DFT results

cubic InP in F-43m, substitutional nitrogen impurity at the phosphorus site; DD-RSH-CAM; N–In nearest-neighbour bond length for charge 0 2.25 angstrom; nitrogen displacement from the lattice site in the 0 charge state 0.00 angstrom